DFT results

- alpha-GeTe in R3m, Co substituting for Ge, 1 in 16: DSH cell spin magnetic moment 3 μB, maximum local spin moment 2.764 μB
- cubic K₄Ta₃NbO₁₂ in Im3̄m, substitutional Zr on the Ta site, 1 out of 6: r²SCAN+rVV10 (remark: doubtful) cell spin magnetic moment 0.332 μB, maximum local spin moment 0.034 μB